iron iridium silicide Fe5IrSi2 (P-4m2, No. 115) by GGA-PBEsol => mean spin polarisation of a current that phonons alone scatter 86 %, largest spin polarisation along any direction of a current that phonons alone scatter 87 %, size of the mean spin polarisation of a current that phonons alone scatter 86 %, phonon-limited resistivity at 300 K along the best direction 14.77 μΩ cm
intermetallic FePt5 (Cmmm, No. 65) by GGA-PBEsol => mean spin polarisation of a current that phonons alone scatter 34 %, largest spin polarisation along any direction of a current that phonons alone scatter 45 %, size of the mean spin polarisation of a current that phonons alone scatter 34 %, phonon-limited resistivity at 300 K along the best direction 11.21 μΩ cm
TiFe14Al (Cmmm) by GGA-PBEsol => mean spin polarisation of a current that phonons alone scatter 35 %, largest spin polarisation along any direction of a current that phonons alone scatter 48 %, size of the mean spin polarisation of a current that phonons alone scatter 35 %, phonon-limited resistivity at 300 K along the best direction 26.29 μΩ cm
intermetallic Fe7Ni2 (P-3m1, No. 164) by GGA-PBEsol => mean spin polarisation of a current that phonons alone scatter 95 %, largest spin polarisation along any direction of a current that phonons alone scatter 96 %, size of the mean spin polarisation of a current that phonons alone scatter 95 %, phonon-limited resistivity at 300 K along the best direction 4.79 μΩ cm
intermetallic FeCo4Al (C2/m, No. 12) by GGA-PBEsol => mean spin polarisation of a current that phonons alone scatter 94 %, largest spin polarisation along any direction of a current that phonons alone scatter 97 %, size of the mean spin polarisation of a current that phonons alone scatter 94 %, phonon-limited resistivity at 300 K along the best direction 6.56 μΩ cm
Fe8Ir (I4/mmm) by GGA-PBEsol => mean spin polarisation of a current that phonons alone scatter 30 %, largest spin polarisation along any direction of a current that phonons alone scatter 33 %, size of the mean spin polarisation of a current that phonons alone scatter 30 %, phonon-limited resistivity at 300 K along the best direction 10.90 μΩ cm
intermetallic MnFe14Al (Cmmm, No. 65) by GGA-PBEsol => mean spin polarisation of a current that phonons alone scatter 30 %, largest spin polarisation along any direction of a current that phonons alone scatter 32 %, size of the mean spin polarisation of a current that phonons alone scatter 30 %, phonon-limited resistivity at 300 K along the best direction 30.01 μΩ cm
FeCo5Ga2 (I4/mmm) by GGA-PBEsol => mean spin polarisation of a current that phonons alone scatter 91 %, largest spin polarisation along any direction of a current that phonons alone scatter 95 %, size of the mean spin polarisation of a current that phonons alone scatter 91 %, phonon-limited resistivity at 300 K along the best direction 8.31 μΩ cm
Co7Ni2 (P-31m) by GGA-PBEsol => mean spin polarisation of a current that phonons alone scatter 95 %, largest spin polarisation along any direction of a current that phonons alone scatter 95 %, size of the mean spin polarisation of a current that phonons alone scatter 95 %, phonon-limited resistivity at 300 K along the best direction 2.13 μΩ cm
Fe5Co6Si (Immm) by GGA-PBEsol => mean spin polarisation of a current that phonons alone scatter 96 %, largest spin polarisation along any direction of a current that phonons alone scatter 96 %, size of the mean spin polarisation of a current that phonons alone scatter 96 %, phonon-limited resistivity at 300 K along the best direction 4.96 μΩ cm
L12 MnPt3 by GGA-PBEsol => mean spin polarisation of a current that phonons alone scatter 50 %, largest spin polarisation along any direction of a current that phonons alone scatter 50 %, size of the mean spin polarisation of a current that phonons alone scatter 50 %, phonon-limited resistivity at 300 K along the best direction 7.65 μΩ cm
B2Fe5Ge (I4/mcm, No. 140) by GGA-PBEsol => mean spin polarisation of a current that phonons alone scatter 50 %, largest spin polarisation along any direction of a current that phonons alone scatter 53 %, size of the mean spin polarisation of a current that phonons alone scatter 50 %, phonon-limited resistivity at 300 K along the best direction 53.21 μΩ cm